First-principles data

Calculations on the etch reaction AlF3(s) + 3 CH3SH(g) → Al(SCH3)3(g) + 3 HF(g) of AlF₃ bulk (space group R-3c) with ωB97M-V//r2SCAN+rVV10 (remark: only r2SCAN+rVV10 has a lab check's verdict) yield an overall reaction energy per atom removed of 5.55 eV.